DFT results

RbAlF4 [Pmmn] by DFT-HSE06 -> calculated E_g 9.58 eV